Calculated properties

| Formula | Space group | System | Theory | Remark | Result |
|---|---|---|---|---|---|
| wurtzite GaN | - | Re atom occupying a Ga lattice site, net spin 1 μB at charge +3 and 2 μB at charge +2 | r2SCAN + one-dimensional multiphonon theory with HSE06 coupling | other routes probably dominate; the repulsion is overstated; such values missed their lab check badly, and real capture can be far faster | direct multiphonon hole capture cross-section at 300 K, charge state +2 2.6e-24 cm² |
| alpha-quartz SiO2 | P3221 | interstitial N, net spin 1 μB at charge 0 and 0 μB at charge -1 | HSE06 + one-dimensional multiphonon theory | other routes probably dominate; depends on where the coupling is taken; such values missed their lab check badly, and real capture can be far faster | direct multiphonon hole capture cross-section at 300 K, charge state -1 1.3e-21 cm²; direct multiphonon hole capture cross-section at 150 K, charge state -1 7.5e-22 cm²; direct multiphonon hole capture cross-section at 450 K, charge state -1 3.7e-21 cm²; hole capture coefficient Cp at 300 K by direct multiphonon capture, initial charge state -1 7.5e-15 cm³/s; Ea of the hole-capture cross-section σp(T) around 300 K (initial charge state q = -1) 0.05 eV |
| diamond cubic Si | Fd-3m | H–Pd complex (H_i–Pd_Si), net spin 1 μB at charge 0 and 0 μB at charge -1 | r2SCAN + one-dimensional multiphonon theory with HSE06 coupling | the spin is unsure; one vibration describes it poorly; such values missed their lab check badly, and real capture can be far faster | electron capture cross section by direct multiphonon emission at 300 K for the defect in charge state 0 1.5e-15 cm² |
| β-SiC | - | vacancy on the Si sublattice, net spin 1 μB at charge +1 and 0 μB at charge 0 | r2SCAN + one-dimensional multiphonon theory with HSE06 coupling | the same atoms are lower as another defect; may be a broken-symmetry spin state; the spin is unsure; one charge would lose its carrier to a band; depends on the cell's size; such values missed their lab check badly, and real capture can be far faster | direct multiphonon hole capture cross-section at 300 K, charge state 0 4.8e-17 cm² |
| monoclinic HfO2 | - | As atom occupying a Hf lattice site, net spin 1 μB at charge -4 and 0 μB at charge -5 | r2SCAN + one-dimensional multiphonon theory with HSE06 coupling | it has rearranged away from the named sites; one charge is never the lowest (negative U); the repulsion is overstated; such values missed their lab check badly, and real capture can be far faster | electron capture cross section by direct multiphonon emission at 300 K for the defect in charge state -4 2.1e-22 cm² |
| α-Al2O3 | R-3c | P atom occupying an Al lattice site, net spin 1 μB at charge -3 and 0 μB at charge -4 | HSE06 + one-dimensional multiphonon theory | one charge is never the lowest (negative U); an unsure charge correction; the repulsion is overstated; such values missed their lab check badly, and real capture can be far faster | electron capture cross section by direct multiphonon emission at 300 K for the defect in charge state -3 1.4e-22 cm²; electron capture cross section by direct multiphonon emission at 150 K for the defect in charge state -3 1.1e-24 cm²; electron capture cross section by direct multiphonon emission at 450 K for the defect in charge state -3 1.5e-21 cm²; Cn (300 K, direct multiphonon capture, defect charge q = -3 before capture) 2.6e-15 cm³/s; activation energy of the electron capture cross-section near 300 K, charge state -3 0.17 eV |
| HfZrO4 | Pc | Cu atom occupying a Hf lattice site, net spin 2 μB at charge -1 and 1 μB at charge -2 | DD-r2SCAN + one-dimensional multiphonon theory with HSE06 coupling | the host also self-traps holes; near or past the s-wave limit, so it only shows fast capture; such values missed their lab check badly, and real capture can be far faster | direct multiphonon hole capture cross-section at 300 K, charge state -2 1.4e-15 cm² |
| β-Si3N4 | P63/m | Os atom occupying a Si lattice site, net spin 1 μB at charge -3 and 2 μB at charge -4 | DD-r2SCAN + one-dimensional multiphonon theory with HSE06 coupling | one charge is never the lowest (negative U); the spin is unsure; an unsure charge correction; the repulsion is overstated; such values missed their lab check badly, and real capture can be far faster | electron capture cross section by direct multiphonon emission at 300 K for the defect in charge state -3 2.5e-23 cm² |
| wurtzite AlN | P63mc | Ge on Al's site, net spin 0 μB at charge +1 and 1 μB at charge 0 | HSE06 + one-dimensional multiphonon theory | one charge is never the lowest (negative U); from an extrapolated curve; other routes probably dominate; near or past the s-wave limit, so it only shows fast capture; such values missed their lab check badly, and real capture can be far faster | electron capture cross section by direct multiphonon emission at 300 K for the defect in charge state +1 1e-14 cm²; electron capture cross section by direct multiphonon emission at 150 K for the defect in charge state +1 2.7e-15 cm²; electron capture cross section by direct multiphonon emission at 450 K for the defect in charge state +1 2.4e-14 cm²; Cn (300 K, direct multiphonon capture, defect charge q = +1 before capture) 2.2e-07 cm³/s; activation energy of the electron capture cross-section near 300 K, charge state +1 0.06 eV |
| InGaZnO4 | P2/m | Mn atom occupying a Ga lattice site, with its cations ordered, net spin 4 μB at charge 0 and 5 μB at charge -1 | DD-r2SCAN + one-dimensional multiphonon theory with HSE06 coupling | such values missed their lab check badly, and real capture can be far faster | electron capture cross section by direct multiphonon emission at 300 K for the defect in charge state 0 1.8e-16 cm² |
| bixbyite In2O3 | Ia-3 | Cr atom occupying an In lattice site, on the In site with 6 O neighbours at a mean 2.18 Å, net spin 2 μB at charge +1 and 3 μB at charge 0, in a metastable form at charge +1 | DD-r2SCAN + one-dimensional multiphonon theory with HSE06 coupling | other routes probably dominate; depends on where the coupling is taken; such values missed their lab check badly, and real capture can be far faster | electron capture cross section by direct multiphonon emission at 300 K for the defect in charge state +1 1.9e-20 cm² |
| zinc blende SiGe | - | vacancy on the Si sublattice, an ordered alloy, net spin 3 μB at charge -1 and 2 μB at charge -2 | DD-r2SCAN + one-dimensional multiphonon theory with HSE06 coupling | the spin is unsure; the carrier changes its orbital on the way; from an extrapolated curve; such values missed their lab check badly, and real capture can be far faster | electron capture cross section by direct multiphonon emission at 300 K for the defect in charge state -1 2.3e-16 cm² |